reaction Ir(C2H4)2(acac)* → Ir(C2H4)2* + acac* on Ir(111) precovered with 23.0 B per nm², 1.61 nm² cell, acac: acetylacetonate | r2SCAN+rVV10//rev-vdW-DF2 (remark: the same calculation in rev-vdW-DF2 missed its lab check on clean surfaces' barriers; the layer has a lower arrangement that the search missed; the barrier may be too high, as the path starts above the reactants' lowest state; the search may have missed a lower arrangement of the layer; the saddle is mainly another motion than the bond's breaking; the clean surface's value is doubtful) | ΔEa,app (covered − clean), with gas-phase reference states 0.27 eV
the reaction SiH3CH3* → SiH2CH3* + H* on Si-terminated NbSi2(10-12) precovered with 13.7 Si per nm², 1.53 nm² cell | optB88-vdW//rev-vdW-DF2 (remark: the same calculation in rev-vdW-DF2 missed its lab check on clean surfaces' barriers; the layer has a lower arrangement that the search missed; it binds differently on the clean surface) | ΔEa,app (covered − clean), with gas-phase reference states 0.97 eV
reaction Ti(N(CH3)2)4* → Ti(CH3NCH2)(N(CH3)2)3* + H* on Si-terminated C54-TiSi2(111) precovered with 7.7 CH3 per nm², simulation cell of 1.82 nm² in the surface plane | optB88-vdW//rev-vdW-DF2 (remark: the same calculation in rev-vdW-DF2 missed its lab check on clean surfaces' barriers; the surface itself rearranges; it binds differently on the clean surface) | ΔEa,app (covered − clean), with gas-phase reference states 1.65 eV
elementary step SiH₃Cl* → SiH₃* + Cl* on the Co/Si-terminated CoSi(100) surface precovered by 0.6 iPr-dad nm⁻², 1.56 nm² cell, iPr-dad: 1,4-diisopropyl-1,4-diazabutadiene | rev-vdW-DF2 (remark: this method missed its lab check on clean surfaces' barriers; the clean surface's value is doubtful; the clean surface's cell may differ in width) | ΔEa,app (covered − clean), with gas-phase reference states -0.19 eV
reaction Ru(dmpd)2* → Ru(CH3C(CH)CHC(CH2)CH3)(dmpd)* + H* on Ru(0001) precovered with 7.5 O per nm², 1.59 nm² cell, dmpd: 2,4-dimethylpentadienyl | RPBE//rev-vdW-DF2 | ΔEa,app (covered − clean), with gas-phase reference states 0.68 eV
CH₃CH(CH₃)OH* → CH₃C(CH₃)OH* + H* on Rh(111) precovered with 3.0 CH₂CHCH₂/nm², simulation cell of 1.01 nm² in the surface plane | rev-vdW-DF2 (remark: this method missed its lab check on clean surfaces' barriers; it binds differently on the clean surface) | ΔEa,app (covered − clean), with gas-phase reference states 0.44 eV
reaction CO2* → CO* + O* on Ni-terminated δ-Ni2Si(100) (axes b < a < c) precovered with 5.7 CO per nm², simulation cell of 1.05 nm² in the surface plane | optB88-vdW//rev-vdW-DF2 (remark: the same calculation in rev-vdW-DF2 missed its lab check on clean surfaces' barriers; the layer rearranges into a higher form than its reference, and a lower one may exist; it binds differently on the clean surface) | ΔEa,app (covered − clean), with gas-phase reference states 0.30 eV
Si₃H₈* → SiH₃SiHSiH₃* + H* on the Si-terminated tetragonal MoSi₂(112) surface with 1.8 C₆H₆/nm² preadsorbed, simulation cell of 1.65 nm² in the surface plane | RPBE//rev-vdW-DF2 (remark: the clean surface's cell may differ in width; it binds differently on the clean surface) | ΔEa,app (covered − clean), with gas-phase reference states 0.61 eV